compound, symmetry, system, theory, remark, calculated bandgap energy [eV], experimental value
BN, "P63/mmc, hexagonal", -, vdW-DF-C09, -, 3.51, "band gap = 6.4 eV (hexagonal, approximate)"
GeN2OSi, "Cm, monoclinic", "-3.6% biaxial strain in (001), no Poisson relaxation", GW (G0W0 from PBEsol), -, 6.26, -
H12N6O4Pd, "C2/m, monoclinic", lattice fixed to that of NiN6H12O4, rev-vdW-DF2, "doubtful: the cells may be in different spin or electronic states, so their differences needn't come from the stated change", 0.00, -
Cs2Pt intermetallic, "P63/mmc, hexagonal", -, HSE06, -, 2.50, -